Simulation summary

Task: estimate the DFT (r2SCAN) result for orthorhombic CoSiTb (Pnma).
Answer: average Bader volume of Tb 16.2 Å3, average Bader volume of Co 15.1 Å3 and average Bader volume of Si 18.7 Å3